DFT results

trigonal Mg$_2$SrCl$_6$ (space group P$\bar{3}$1m) by r²SCAN -> net spin moment 0.00 Bohr magnetons per atom
Na2PaBr6 (space group Pnnm) by r²SCAN+rVV10 (remark: the magnetic order is undecided) -> net spin moment 0.11 Bohr magnetons per atom